| formula | space group | system | theory | remark | result |
|---|---|---|---|---|---|
| Au₈Sn | #139 | - | r²SCAN+rVV10 | - | volume 18 Å³/atom |
| MgAl₂F₈ | #12 | - | HSE06+D3(BJ) | - | highest Γ-point phonon frequency of the simulation cell 862.7 cm^-1 |
| SrAgZnAl₂ | #44 | - | BEEF-vdW | - | density of states within about 0.2 eV of the Fermi energy 0.524 states/eV per atom |
| PbSe₂ (lead diselenide) | #140 | uniaxial [100] strain of +1.5% | GFN1-xTB (tight binding) | - | energy relative to the unstrained structure 1.433 meV per atom; σ_uniaxial (tensile > 0) 1.368 GPa |
| CaAu₂AgZn₂ | #164 | under biaxial strain of -1% in the (0001) plane | MACE-MPA-0 (machine-learned potential) | - | lowest q = 0 optical phonon frequency ν_opt (minus sign if imaginary) 51.60 cm^-1 |
| RuCu₄ | #166 | - | PBEsol | - | density of states within about 0.2 eV of the Fermi energy 0.693 states/eV per atom; Hill shear modulus 68.97 GPa; isotropic Young's modulus in the Voigt–Reuss–Hill (VRH) scheme 185.2 GPa; C11 315.6 GPa; C12 171.0 GPa; C13 117.8 GPa |
| Cd6Se3Te2S | P31m | - | HSE06 | - | volume 30 Å³/atom |
| Cd₂OS | #156 | - | r2SCAN | without LO-TO splitting | top zone-centre optical mode 420 cm^-1 |
| Mg₃Ca | #139 | - | PBEsol | - | ρ(300 K) 11 μΩ cm |
| Hf₂TaS₂Se₄ | #156 | - | rSCAN | - | density of states within about 0.2 eV of the Fermi energy 0.276 states/eV per atom |
| LuAsO₄ (lutetium arsenate) | #88 | lattice fixed to that of LuVO₄ | PBEsol | - | calculated band gap 3.6 eV |
| Zn₄S₂SeTe | #121 | - | PBE0 | - | calculated lowest direct bandgap 2.987 eV |
| MgCdO₂ | #122 | - | LDA | - | effective mass of electrons 0.23 m0 |
| Ba₂SrY | #47 | - | PBEsol | without LO-TO splitting | top zone-centre optical mode 107 cm^-1 |
| TaV₃Si₂C₂ | #156 | lattice fixed to that of TaV₃Ga₂C₂ | WC | - | density of states within about 0.2 eV of the Fermi energy 0.720 states/eV per atom |
| RbLi₂BiBr₃Cl₃ | #1 | under biaxial strain of +0.5% in the (100) plane | r²SCAN+D3(BJ) | - | mean electronic dielectric constant ε∞ 2.914; static refractive index n(0) averaged over directions 1.707 |